Calculated properties

Si36F8O68 model of FSG (SiOF) containing 7 atom % F, reaction Si-O + HF → Si-F + H-O of one molecule with one Si-O bond, site selected as typical, Si–O distance 1.62 Å, first shell of 4 O for the attacked Si and 2 Si for the leaving O, Si–O–Si = 150°
functional: rev-vdW-DF2 on r2SCAN+rVV10 geometries
remark: not checked against measurements; the glass is a bond-switching model
ΔE(free molecule + empty glass → pre-reaction complex): -0.22 eV